First-principles data

## Ba2ZrTiO6 (P4mm, tetragonal)
WC results
remark: doubtful: it includes the strain energy of another functional's geometry
E − E(P4/mmm): 6.32 meV atom⁻¹

## BaPd2As2 (I4/mmm), started as C2/m
PW91 results
remark: doubtful: it includes the strain energy of another functional's geometry
E − E(P4/mmm): -12.89 meV atom⁻¹

## BaSrTi2O6 (Fm-3m, cubic)
GGA-PBE results
E − E(P4/mmm): 6.61 meV atom⁻¹

## β-AgBiSe2
GGA-PBEsol results
E − E(P4/mmm): -97.74 meV atom⁻¹

## Pb2ZrSnO6 (P4mm)
GGA-PBE results
remark: doubtful: it includes the strain energy of another functional's geometry
E − E(P4/mmm): -28.55 meV atom⁻¹

## CuCl2 (P-3m1, trigonal)
MACE-MPA-0 (machine-learned potential) results
remark: doubtful: it includes the strain energy of another functional's geometry
E − E(P4/mmm): -81.92 meV atom⁻¹

## PbBi (P-6m2, hexagonal)
WC results
remark: doubtful: it includes the strain energy of another functional's geometry
E − E(P4/mmm): -3.53 meV atom⁻¹

## NaLaZr2O6 (Imm2, orthorhombic)
GGA-PBEsol results
E − E(P4/mmm): -27.27 meV atom⁻¹

## LiCuH2 (I-42d, tetragonal)
optB88-vdW results
remark: doubtful: it includes the strain energy of another functional's geometry
E − E(P4/mmm): -94.05 meV atom⁻¹

## Pb2ZrTiO6 (P4/mmm, tetragonal), optimization started from an orthorhombic Pmmm cell
SevenNet-l3i5 (machine-learned potential) results
E − E(P4/mmm): 0.00 meV atom⁻¹

## L11 CoPt
GGA-PBEsol results
E − E(P4/mmm): 55.58 meV atom⁻¹
ν_VRH: 0.288
polycrystalline P-wave velocity: 5.138 km/s
polycrystalline transverse sound velocity: 2.805 km/s
θD from the mean sound velocity: 395.4 K

## NiFe (Pm-3m, cubic)
PW91 results
remark: doubtful: it includes the strain energy of another functional's geometry
E − E(P4/mmm): 144.1 meV atom⁻¹

## BaCaZr2O6 (Cmmm, orthorhombic)
rigid-ion Morse (force field) results
E − E(P4/mmm): -7.33 meV atom⁻¹

## ordered Mg0.75Zn0.25O (Pm-3m, cubic)
LDA (VWN) results
remark: doubtful: it includes the strain energy of another functional's geometry
E − E(P4/mmm): -2.57 meV atom⁻¹